Calculated properties

cubic Yb₄As₃ by r2SCAN meta-GGA -> Yb 5d partial density of states at the Fermi level per eV per Yb atom 0.088, Yb 4f partial density of states at the Fermi level per eV per Yb atom 3.51, As 4s partial density of states at the Fermi level per eV per As atom 0.004, As 4p partial density of states at the Fermi level per eV per As atom 0.093
RhTi₂N (space group R3̄m, no. 166) by r2SCAN meta-GGA -> Ti 3d partial density of states at the Fermi level per eV per Ti atom 0.93, Rh 4d partial density of states at the Fermi level per eV per Rh atom 1.11, N 2p partial density of states at the Fermi level per eV per N atom 0.075
ordered Ba₂.₅Sr₀.₅Sb₂ (space group C2/m, no. 12) by r²SCAN+rVV10 -> Ba 5d partial density of states at the Fermi level per eV per Ba atom 0.045, Sr 4d partial density of states at the Fermi level per eV per Sr atom 0.032, Sb 5s partial density of states at the Fermi level per eV per Sb atom 0.001, Sb 5p partial density of states at the Fermi level per eV per Sb atom 0.036
CuPt₂Mg (space group I4/mmm, no. 139) by r2SCAN meta-GGA -> Pt 5d partial density of states at the Fermi level per eV per Pt atom 0.29, Cu 3d partial density of states at the Fermi level per eV per Cu atom 0.18